Simulation summary

At the r2SCAN meta-GGA level, Sc2InAl2N5 (R3m, rhombohedral) shows a volume of 10.4 Å³/atom.
At the rev-vdW-DF2 level, InScSbI (P-6m2) shows a ρ_calc of 5.411 g/cm3, a mean distance to the closest neighbouring atom of 2.931 Å, an a of 3.754 Å, a c of 20.54 Å and an average of the 4 shortest interatomic distances from the Sb site of 2.900 Å.
At the PBE+D3(BJ)-ATM level, alpha-cristobalite SiO2 (at 6 GPa) shows a minimum optical phonon frequency ω_min at the Γ point (imaginary modes negative) of 88.47 cm⁻¹.
At the DFT (PBEsol) level, body-centered cubic Nb (ε_biax = +2% in the (001) plane) shows a ρ_calc of 8.676 g/cm3, a mean distance to the closest neighbouring atom of 2.849 Å, a shortest Nb–neighbor distance in the first coordination shell of 2.849 Å, a first-shell Nb bond distance (max.) of 2.849 Å and a strain perpendicular to the (001) plane of -2.282 %. Experimentally, unstrained Nb (Im-3m) has a density of 8.59 g/cm³.
At the SevenNet-0 (machine-learned potential) level, VNiSi (F-43m) shows a polycrystalline longitudinal sound velocity of 6.313 km s⁻¹, a transverse wave speed cT in a polycrystalline solid of 2.651 km s⁻¹ and an elastic-constant Debye temperature TD of 374.1 K.
At the DFT-LDA level, Co (Fm-3m, cubic) shows an elastic-constant Debye temperature TD of 568.5 K. Measurements on it find a Debye temperature of 410 K (cubic).
According to r²SCAN+rVV10, Ge2OF2 (C2/m, monoclinic) has a volume of 15.5 Å³/atom.
At the r2SCAN meta-GGA level, RbAg4In6 (P-6m2, hexagonal) (at 2 GPa) shows a volume of 23.4 Å³/atom.
At the TPSS level, KCdWNbO6 (F-43m) shows a formation enthalpy of -1.96 eV per atom.
According to r2SCAN meta-GGA, B4 MgSe has a minimum optical phonon frequency ω_min at the Γ point (imaginary modes negative) of 60.25 cm⁻¹, a relative permittivity εr (electronic contribution, averaged over directions) of 4.235, a mean long-wavelength refractive index of 2.058 and a birefringence (ne − no) of 0.024. In experiments on MgSe (halite type, Fm-3m), the refractive index is 2.48 (at 589 nm). In experiments on MgSe (rock-salt, Fm-3m), the electronic permittivity is 5.95.
According to DFT (PBEsol), MnPd2 (Pnma, orthorhombic) (ε_biax = +2% in the (001) plane) has a volume of 14.6 Å³/atom.
At the DFT-LDA level, a 2D sheet of Pt3TeS2Se3 (under an in-plane biaxial strain of -1%) shows a CBM depth below vacuum of 4.47 eV.
According to r²SCAN+D3(BJ)-ATM, NbWS4 (P-6m2) has a minimum optical phonon frequency ω_min at the Γ point (imaginary modes negative) of 24.29 cm⁻¹.
At the r2SCAN meta-GGA level, CdHgZn2S4 (P3m1, trigonal) (ε_biax = -1% in the (0001) plane) shows an electron band mass of 0.13 m₀.
At the PBE+D3(BJ) level, MgCdSTe (P3m1, trigonal) (ε_biax = +3% in the (0001) plane) (remark: without LO-TO splitting) shows a top zone-centre optical mode of 348 cm⁻¹.
At the SevenNet-0 (machine-learned potential) level, Li2TaNbS6 (R3, rhombohedral) shows a volume of 20.0 Å³/atom.
At the DFT (PBEsol) level, MgSiP2O8 (Amm2, orthorhombic) shows a computed lowest direct bandgap of 3.572 eV.
At the vdW-DF-C09 level, MoReS3Se (P3m1, trigonal) shows a net magnetic moment μ of 0.01 μ_B/atom.
At the DFT (PBEsol) level, Ag3In3AuSb (Pmm2, orthorhombic) shows a formation enthalpy of -0.01 eV per atom.
At the r2SCAN meta-GGA level, ordered Si0.75Ge0.25O2 (R-3, rhombohedral) (ε_biax = +3% in the (0001) plane) shows an electron band mass of 0.41 m₀.
According to DFT (PBEsol), TaMnP (P4/nmm, tetragonal) has a DOS near EF (about ±0.2 eV) of 0.548 states/eV per atom, an electron spin polarization in an energy window around EF of -1.03 % and a maximum local spin moment of 1.590 Bohr magnetons.
At the PET-OMAD-S (machine-learned potential) level, In2Sb2SeTe5 (Cm, monoclinic) shows a Voigt–Reuss–Hill shear modulus of 16.63 GPa and a Young's modulus E in the Hill approximation of 43.14 GPa.
According to r2SCAN meta-GGA, ordered Hf0.25Zr0.75S2 (I-42m, tetragonal) has an electron band mass of 0.33 m₀.
At the DFT-LDA level, CoNiO2 (R-3m, rhombohedral) (uniaxial ε_[0001] = +1.5%, ε⊥ = 0) shows a DOS near EF (about ±0.2 eV) of 0.629 states/eV per atom, a mean Fermi speed of 1.500 10⁵ m/s, an electron spin polarization in an energy window around EF of -88.50 % and a maximum local spin moment of 2.230 Bohr magnetons.